We ran r2SCAN+rVV10//rev-vdW-DF2 on the reaction SiCH3* + H* → CH4* + Si* on Si-terminated tetragonal MoSi2(112) precovered with 14.5 O per nm² (1.24 nm² cell) (remark: the same calculation in rev-vdW-DF2 missed its lab check on clean surfaces' barriers; the surface itself rearranges; the layer rearranges into a higher form than its reference, and a lower one may exist; the layer has a lower arrangement that the search missed; may include a further rebuilding of the surface; a lower minimum lies just before the saddle) and found that its activation barrier with respect to the separately adsorbed reactants is 1.74 eV.
When the reaction Ir(EtCp)(cod)* + O* → Ir(cod)* + cyclo[C(CH2CH3)(O)CHCHCHCH]* on Ir(111) precovered with 5.0 O per nm² (1.61 nm² cell, cod: 1,5-cyclooctadiene) is calculated with r2SCAN+rVV10//rev-vdW-DF2 (remark: the same calculation in rev-vdW-DF2 missed its lab check on clean surfaces' barriers; only an estimate, as no saddle converged; DFT didn't follow the whole path), the activation barrier with respect to the separately adsorbed reactants is 1.93 eV.
When the reaction AlCl* + H* → Al* + HCl* on Mo(110) is calculated with optB88-vdW//rev-vdW-DF2 (remark: the same calculation in rev-vdW-DF2 missed its lab check; a lower path, on which other bonds change too, may exist; a much lower path may exist), the activation barrier with respect to the separately adsorbed reactants is 3.39 eV.
When the reaction Ni(EtCp)* + H* → Ni* + EtCpH* on Si-terminated NiSi2(111) (EtCpH: 1-ethylcyclopentadiene) is calculated with optB88-vdW//rev-vdW-DF2 (remark: the same calculation in rev-vdW-DF2 missed its lab check; the path may rise further; only an estimate, as no saddle converged), the activation barrier with respect to the separately adsorbed reactants is 1.35 eV.
When cyclo[C(C(CH)(CH2))CH(O)CHC(C)CHCH]_ad + O_ad → cyclo[C(C(C)(CH2))CH(O)CHC(C)CHCH]_ad + OH_ad on the (0001) surface of Ru is calculated with rev-vdW-DF2 (remark: this method missed its lab check), the activation barrier with respect to the separately adsorbed reactants is 1.54 eV.
When the reaction Co(Cp)* + H* → Co* + CpH* on Al/Co-terminated CoAl(110) is calculated with rev-vdW-DF2 (remark: this method missed its lab check; the saddle is only one stage's, and another may be higher; the barrier may be too low, as DFT didn't follow the whole path; DFT didn't follow the whole path), the activation barrier with respect to the separately adsorbed reactants is 2.00 eV.
When the elementary step Al(C2H5)2* + ScI3* → Al(C2H5)2I* + ScI2* on Al/Sc-terminated Al3Sc(111) is calculated with RPBE//rev-vdW-DF2 (remark: a lower path, on which other bonds change too, may exist), the activation barrier with respect to the separately adsorbed reactants is 1.30 eV.
We ran optB88-vdW//rev-vdW-DF2 on the reaction Ti(Cp)* + H* → Ti* + CpH* on Si-terminated C54-TiSi2(111) (remark: the same calculation in rev-vdW-DF2 missed its lab check; only an estimate, as no saddle converged) and found that its activation barrier with respect to the separately adsorbed reactants is 2.49 eV.